Calculated properties

[PBE+D3(BJ)] WMo3Se4Te4 in P3m1, I substituting for Te (site 1 of 4), 1 in 12: ΔE_sub = 0.7 eV
[PET-OMAD-S+D3(BJ) (machine-learned potential)] TiSn₃S₄Se₄ in P3m1, substitutional Al impurity at the Sn site (AlSn) (next to 6 Se), 1 in every 9 substituted: ΔE_sub = -0.6 eV
[vdW-DF-C09] SrTiO3 in P4/mbm, F substituting for O (site 2 of 2), 1 in 18 (remark: doubtful: it includes the strain energy of another functional's geometry): ΔE_sub = -0.3 eV
[DFT-r2SCAN] TaWO4 in Cmmm, Cl substituting for O (next to 2 Ta and 1 W), 1 in 16: ΔE_sub = 4.4 eV